First-principles data

When solid In(C6H14NS)2Cl (C6H14NS has SMILES CN(C)CC(C)(C)[S-]) (crystal type: molecular, space group: P212121, formula units per primitive cell: 4) is calculated with rev-vdW-DF2, the mean r(In–Cl) is 2.465 Å, the mean r(In–S) is 2.461 Å, the mean r(In–N) is 2.472 Å, the shortest intermolecular sulfur–hydrogen contact distance is 2.87 Å, the shortest intermolecular chlorine–hydrogen contact distance is 2.83 Å and the shortest intermolecular H···H distance is 2.23 Å.